Calculated properties

formula, space group, system, method, remark, ΔE_f [eV]
TaW4, "I4/m, No. 87", "neutral vacant W site (Vac_W), supercell size: 25 atoms, chemical potential limit: Ta-rich", r2SCAN+SOC, doubtful: it includes the strain energy of another functional's geometry, 4.20
ZrTa2C3, "Immm, No. 71", "neutral B interstitial (B_i), 30-atom cell, μ_i = μ_i(pure element)", PBEsol, -, 3.03
Ga6Al2N7P, "P3m1, No. 156", "neutral P-on-N antisite defect (P_N) (site 5 of 7), 48-atom cell, μ_i = μ_i(pure element)", r²SCAN, -, 2.38
Sn4GeSi3, "Amm2, No. 38", "neutral F interstitial (F_i), 32-atom cell, μ_i = μ_i(pure element)", vdW-DF-cx, doubtful: it includes the strain energy of another functional's geometry, -2.33